Formula & System & Theory & Remark & Shortest bond length Sn-N [Å] & Longest bond length Sn-N [Å] & Shortest bond length Sn-O (to the surface) [Å] & Longest bond length Sn-O (to the surface) [Å] & Height above the adsorbate-free surface's top heavy atom [Å] \\
\hline
hydroxylated m-HfO$_2$(001) slab with 7.6 bridge-bonded OH per nm² of surface & Sn atom (in C8H25N4Sn; bonded to 4 N, and to 2 O of the surface) of reacted Sn(NMe2)4 (turned into C8H25N4Sn (with H from the slab, on Hf and O)), θ = 0.95 nm⁻² & r²SCAN+rVV10 & other products may be lower & 2.08 & 2.26 & 2.13 & 2.43 & 1.9 \\